Simulation summary

* hydrogen-terminated silicon (100) (2×1, one hydrogen per dimer atom) compared to amorphous SiO2 with 4.1 OH groups per square nanometer, initial uptake of bis(cyclopentadienyl)dihydridomolybdenum with no inhibitor, precursor partial pressure 10 Pa: transition-state theory on optB88-vdW//r²SCAN+rVV10 (no better than guessing on published processes) (remark: r2SCAN+rVV10 missed its lab check on sticking probabilities; first steps on ideal surfaces, not a film's selectivity; one patch of a glass that a learned potential made; the limits are for a further step that takes 1 s or no time; the slab has a lower form; this approach missed its lab check on selectivity; uptake on H-terminated Si is rough; uptake on SiO2 may be too high) log10 relative uptake rate (H-terminated Si vs. SiO2, 150 °C, lower limit) -15.1, log10 relative uptake rate (H-terminated Si vs. SiO2, 250 °C, lower limit) -11.9, upper bound on log10 of the ratio of the uptake rate on H-terminated Si to that on SiO2 at 150 °C -12.2, upper bound on log10 of the ratio of the uptake rate on H-terminated Si to that on SiO2 at 250 °C -9.9